At the VASP (PBEsol) level, the (P, Zr)-codoped Σ5(210) GB in Fe shows a boundary energy of -0.124 J/m², a segregation energy of -1.06 eV per solute and a boundary expansion of 1.54 Å. According to GGA-PBE, the Σ3(112) Nb GB doped with two C atoms has a boundary energy of -0.398 J/m², a segregation energy of -0.501 eV per solute, an embrittling potency of -0.281 eV per solute and a segregation energy of the least bound solute of -0.643 eV. According to GGA-PBE, Mo Σ5(310) with two B has a boundary energy of -2.02 J/m², an embrittling potency of -0.840 eV per solute, a segregation energy of the least bound solute of -3.76 eV and a boundary expansion of 0.479 Å. According to our DFT code (PBE), Cu Σ5(210) with B and Nb has a boundary energy of -0.861 J/m², a work of separation of 3.09 J/m² and a boundary expansion of 0.945 Å. At the GGA-PBE level, Pd Σ11(113) with B shows a boundary energy of 0.120 J/m², an embrittling potency of -0.212 eV per solute, a segregation energy of the least bound solute of -0.463 eV and a boundary expansion of 0.260 Å. According to VASP (PBEsol), the Ta Σ5(310) boundary decorated with two B atoms has a boundary energy of -1.49 J/m², a work of separation of 5.51 J/m² and an embrittling potency of -1.96 eV per solute. According to our DFT code (PBE), V Σ3(112) with Y has a boundary energy of 0.130 J/m², a segregation energy of -0.019 eV per solute, a segregation energy of the least bound solute of -0.019 eV and a boundary expansion of 1.11 Å. According to our DFT code (PBE), Ta Σ5(310) with B and Be has a boundary energy of -1.07 J/m², an embrittling potency of -1.52 eV per solute and a boundary expansion of 0.497 Å. According to GGA-PBE, the Ag Σ11(113) GB with Zr solute has a boundary energy of 0.115 J/m², a work of separation of 1.74 J/m², a segregation energy of the least bound solute of -0.213 eV and a boundary expansion of 0.637 Å. At the DFT code (PBE) level, the (B, Be)-codoped Σ5(310) GB in V shows a boundary energy of -0.957 J/m², a segregation energy of -1.86 eV per solute and an embrittling potency of -0.967 eV per solute. At the GGA-PBE level, Ti Σ7(213̄0) grain boundary with Ni and Ru solutes shows a boundary energy of -0.310 J/m², a work of separation of 3.51 J/m², a segregation energy of -1.06 eV per solute and a segregation energy of the least bound solute of -1.10 eV. According to VASP (PBEsol), the W Σ5(310) boundary decorated with two C atoms has a boundary energy of -0.799 J/m², an embrittling potency of 0.240 eV per solute and a boundary expansion of 0.414 Å. At the DFT code (PBE) level, the (Au, Y)-codoped Σ5(310) GB in Al shows a boundary energy of -0.747 J/m², a work of separation of 1.99 J/m² and a segregation energy of -0.993 eV per solute. According to VASP (PBEsol), Cu Σ5(310) with B and Ti has a boundary energy of -1.07 J/m², a segregation energy of -1.32 eV per solute and a boundary expansion of 1.14 Å. At the DFT code (PBE) level, the Ni Σ5(100) twist grain boundary co-doped with Bi and Cl shows a boundary energy of -0.309 J/m², a segregation energy of -1.37 eV per solute and an embrittling potency of 2.48 eV per solute. At the VASP (PBEsol) level, the Al Σ11(113) grain boundary with two Co atoms shows a boundary energy of -0.148 J/m², a segregation energy of -0.380 eV per solute and a boundary expansion of 0.475 Å.